Calculated properties

## wurtzite beryllium oxide, hydrogen-for-oxygen substitution (HO), 1 in 36
optB86b-vdW results
total spin moment per cell: 1 μ_B
largest on-site spin moment: 0.129 μ_B

## monoclinic NbTiSi4 in C2/m, (100) face, 20.4 Å film
GGA-PBEsol results
E_surf: 1.8 J m⁻²

## tetragonal Ni4La2GeP3 in P-4m2
r²SCAN results
cell parameter a: 4.083 angstrom
c lattice constant: 9.431 angstrom

## monoclinic ordered MnAl0.75Ga2.25 in P2/m
PBEsol+DMFT results
largest paramagnetic-state d-shell local moment at long times: 0.823 μ_B
largest instantaneous d-electron local moment: 2.051 μ_B
mass enhancement m*/m: 1.885

## orthorhombic Cu2Co2AlTa in Imm2
GGA-PBEsol results
DOS within ~0.4 eV of E_F: 0.766 states/eV per atom

## rhombohedral Fe9W2Sc in R-3m, neutral tungsten vacancy (VW), 36-atom cell
GGA-PBEsol results
remark: doubtful: the average over energy may be far from the value at the Fermi level itself, and can even change the other way
DOS within ~0.4 eV of E_F: 1.179 states/eV per atom

## orthorhombic Mo3W2V3 in Immm, (100) face, 7.7 Å film
HISS results
theoretical energy gap: 0.0 eV

## trigonal Ga2Ni2YMg in P-3m1, (11-20) face, 8.3 Å film
MS-B86bl results
remark: doubtful: it includes the strain energy of another functional's geometry
E_surf: 1.4 J m⁻²

## BaPdInGa in R3m, (11-20) surface, 6.7 Å film
r²SCAN results
E_surf: 0.7 J m⁻²

## trigonal ordered Al0.5Ga0.5N in P3m1, (11-20) face, 6.3 Å film
r²SCAN results
E_vac − E_CBM: 3.4 eV

## BaCaAu2 in P4/mmm, Sr substituting for Ca, 1 in 8
HSE results
DOS within ~0.4 eV of E_F: 0.578 states/eV per atom

## monoclinic SnMgSi2O6 in C2/c
HSE results
cell parameter a: 10.69 angstrom
b: 9.736 angstrom
c lattice constant: 5.450 angstrom

## Co2PtTe6 in P-31m, (10-10) surface, 11.6 Å film
BEEF-vdW results
work function: 5.0 eV

## monoclinic Be3Hg2Se3Te2 in Cm
mTASK results
median photon energy hν for optical transitions: 5.929 eV

## monoclinic Ga3In3AsP5 in Pm
r²SCAN results
longitudinal sound velocity v_l (polycrystalline): 4.985 km/s
polycrystalline transverse sound velocity: 2.656 km/s
Debye temperature (elastic): 304.2 K

## K2Na2ThO4 in C2/m
MACE-MPA-0 (machine-learned potential) results
formation energy from the elements: -2.3 eV/atom